Calculated properties

AuInTe2 in R3m, As substituting for Te (next to 3 Au and 1 In), 1 in 14
functional: SevenNet-l3i5 (machine-learned potential)
energy of substitution: 0.6 eV

HZO in No. 115, La_Hf, 1 in 4
functional: MACE-MPA-0+D3(BJ) (machine-learned potential)
energy of substitution: 2.3 eV

arsenolamprite (arsenic), Si_As, 1 in 24
functional: PBE+D3(BJ)
energy of substitution: 0.6 eV

AlGaIn2O6 in No. 187, Ge_Ga, 1 in 4
functional: PBEsol
energy of substitution: 1.6 eV

Cr3Ge2 in P-6m2, Ga substituting for Ge (3-fold site), 1 in 12
functional: PBEsol
energy of substitution: 0.2 eV

alpha-cristobalite silica in No. 96, Sb_Si, 1 in 8
functional: PBEsol
energy of substitution: 6.2 eV

gallium antimonide in No. 156, Mg_Ga, 1 in 18
functional: PET-OMAD-S (machine-learned potential)
energy of substitution: 0.2 eV

SnSi2Ge3 in No. 156, P_Ge (next to 1 Ge and 3 Sn), 1 in 12
functional: AM05
remark: doubtful: it includes the strain energy of another functional's geometry
energy of substitution: 0.1 eV

pyrite-type silicon diphosphide in No. 205, C_P, 1 in 16
functional: PBE
remark: doubtful: it includes the strain energy of another functional's geometry
energy of substitution: 1.9 eV

SnSSe in No. 186, P_Se, under +0.75% of biaxial strain in the (0001) plane (on the ordered crystal's own axes), 1 in 8
functional: r2SCAN+D3(BJ)
remark: doubtful: it includes the strain energy of another functional's geometry
energy of substitution: 2.2 eV

GeSi2N4 in No. 11, Se_N (site 3 of 4), 1 in 16
functional: MACE-MPA-0 (machine-learned potential)
energy of substitution: 3.8 eV

SnSi3O8 in C2/m, In substituting for Si (site 1 of 2), 1 in 9
functional: PBE
energy of substitution: 5.5 eV

C, N substituting for C in a sheet, 1 in 32
functional: PBE+D3
remark: doubtful: it includes the strain energy of another functional's geometry
energy of substitution: 0.9 eV

HfTiN2 in P4/mmm, C substituting for N (next to 2 Hf and 4 Ti), 1 in 16
functional: PBEsol
energy of substitution: 1.6 eV

AsSbSe3 in No. 62, Sn_Sb, 1 in 8
functional: rVV10
energy of substitution: 0.1 eV

Sn2Ca2SrBa in No. 31, Y_Ca (site 2 of 2), 1 in 8
functional: PBEsol
energy of substitution: 0.4 eV

CrWSi4 in No. 12, Mn_Cr, 1 in 6
functional: MACE-MPA-0 (machine-learned potential)
energy of substitution: -0.1 eV

Pt4GeSi3 in Pm, Cu substituting for Si (site 3 of 3), 1 in 12
functional: PET-OMAD-S (machine-learned potential)
energy of substitution: 0.7 eV

NbP in Imm2, Sn substituting for P (site 1 of 2), under -3% of biaxial strain in the (100) plane, 1 in 18
functional: rSCAN
remark: doubtful: it includes the strain energy of another functional's geometry
energy of substitution: 3.9 eV

TiTaCo6 in P4/mmm, Zr substituting for Ta, 1 in 4
functional: PET-OMAD-S (machine-learned potential)
energy of substitution: 0.5 eV

WNbGeSi3 in No. 6, Ga_Si (next to 4 Ge, 3 Nb, 1 Si and 2 W), 1 in 12
functional: PET-OMat-S (machine-learned potential)
energy of substitution: 0.7 eV

theta-CuAl2, Au_Cu, 1 in 8
functional: MACE-MPA-0 (machine-learned potential)
energy of substitution: -0.2 eV

Ag2Se in P212121, P substituting for Se, 1 in 8
functional: PBE
energy of substitution: 1.0 eV

VLuS4 in No. 141, Hf_V, 1 in 6
functional: SevenNet-l3i5 (machine-learned potential)
energy of substitution: -1.3 eV